compound & case & theory & magnetic moment per atom [μB per atom] \\
\hline
Co2 Fe1 & (001) surface slab, film thickness ca. 8 Å, {0001} surface in the underlying hexagonal setting & DFT-r2SCAN & 2.10 \\